formula  system  functional  remark  result
bixbyite indium oxide  B incorporated on the In sublattice, Wyckoff 24d, CN = 6 (O), d$_{avg}$ = 2.19 Å  DD-RSH-CAM  the carriers may be the host's own; a charge may not be stable  max. stable charge state q 4 e
gaseous SnMe3(NH2)⁻  doublet, anion of: amidotrimethyltin  ωB97X-D3(BJ)  the ion is at best metastable  shortest central atom–ligand distance d(Sn–C) 2.183 Å; largest Sn–C separation between centre and ligand 2.270 Å; r(Sn-N) 2.214 Å; smallest C–Sn–C bond angle 96 deg; largest ∠C–Sn–C 102 deg; min ∠C-Sn-N 94 deg
bulk Ge (Fd-3m) containing As_Ge defects at a site fraction of 0.781% (3.4×10²⁰ cm⁻³)  periodic dopants in charge state q = 0, undoped lattice parameters from r2SCAN, w/o SOC, CB edge taken as E$_c$(L)  TASK on r2SCAN geometries  not checked against measurements; the band edge that is followed isn't the host's outermost in this method  computed undoped host band gap 0.785 eV
otherwise H-terminated Si(001)-(2×1) with rebonded SB steps  reaction GeH3CH3(g) → GeH2CH3* + H* (dissociative adsorption) at two neighbouring rebonded atoms at a step's foot (bare Si and bare Si), cell cross-section 4.73 nm² parallel to the surface  RPBE//r2SCAN+rVV10  not checked against measurements  E$_{ads}$ of the unreacted molecule (negative = bound) 0.08 eV; ΔE$_{rxn}$ from the separated reactants to the product -2.16 eV
Mg-Nb co-doped wurtzite GaN with 8.33% Mg and 4.17% Nb on the cation sites  0 GPa, Ga$_{42}$Mg$_4$Nb$_2$N$_{48}$ quasirandom supercell, single configuration  DFT-LDA  not checked against measurements  static dielectric constant in the c-plane, strain-clamped 10.22; ε$_{33}$^S (static) 11.45
fourth transition state in the aqueous cleavage of the Si-N bond of Si(NH2)2-NH in the ring Si(NH2)2NH(SiH2NH)2 (a cluster model of silicon nitride) by HF with H3O⁺  3 further explicit waters, etchant at 1 mol/L, its parts already together, associative path; at this point: 2 H transfers  ωB97M-V/SMD//B3LYP-D4  -  bond order (Wiberg) of the Si–N linkage to the departing fragment 0.58; charge of the central Si in Knizia's intrinsic atomic orbital scheme 1.75 e; q$_{IAO}$(leaving N) -1.11 e
the aqueous cleavage of the Si-Ge bond of Si(GeH3)2(OH)-GeH3 (a cluster model of SiGe) by HF2⁻  3 further explicit waters, etchant at 1 mol/L, associative path  ωB97M-V/SMD//B3LYP-D4  this method missed its lab check; ωB97M-V's barriers for Ge and SiGe are far above those from measured etch rates  gas-phase electronic component of the free-energy barrier at 25 °C -34.8 kJ mol⁻¹; solvation contribution to the Gibbs free energy of activation (implicit solvent, 25 °C) 55.3 kJ mol⁻¹; ZPE contribution to ΔG‡ at 25 °C -6.3 kJ mol⁻¹; thermal correction to ΔH‡ at 25 °C (ZPE not included) 0.3 kJ mol⁻¹; entropy term (-TΔS) of the free energy barrier at 25 °C 51.4 kJ mol⁻¹
amorphous Si$_3$N$_4$ with 4.3×10¹⁴ cm⁻² NH$_2$ and 4.3×10¹⁴ cm⁻² NH  reaction N-H* + PCl3 → N-PCl2* + HCl, lateral cell area 1.16 nm², under 10 Pa of gas  transition-state theory on rev-vdW-DF2//r2SCAN+rVV10  this method missed its lab check on sticking probabilities; its edge-sharing tetrahedra may be unusually reactive; one patch of a glass that a learned potential made; the adsorbed by-product has given its proton to another atom; the slab has a lower form  log k$_b$ (base 10, backward reaction, s⁻¹) at 250 °C 0.0